Calculations on hexagonal potassium bismuthide in P63/mmc, no. 194 with DFT-HSE06 yield a computed energy band gap of 0.5 eV. With DFT-r2SCAN, we obtain for orthorhombic Ag2Te3 in Immm, no. 71 a computed energy band gap of 0.0 eV. Calculations on the (101) surface of MgIn2Se4 in I-42m (10.3 Å film) with HSE12 yield a computed energy band gap of 2.4 eV. With PBEsol+SOC, we obtain for NaCl-type gadolinium phosphide a computed energy band gap of 0.0 eV. With HISS, we obtain for tetragonal Ta5W in P4/mmm, no. 123 a computed energy band gap of 0.0 eV. Calculations on NbW4Mo in C2/m with DFT-HSE06 yield a computed energy band gap of 0.0 eV. When bulk Ti3Al (P63/mmc) is measured, the band gap is 0 eV (metallic, no gap). Calculations on the (10-11) facet of α2-trititanium aluminide (film thickness 16.8 Å) with MS1 yield a computed energy band gap of 0.0 eV. With DFT-PBEsol, we obtain for the (110) facet of tetragonal Zr2PdGa in P4/mmm, no. 123 (film thickness 10.7 Å) a computed energy band gap of 0.0 eV.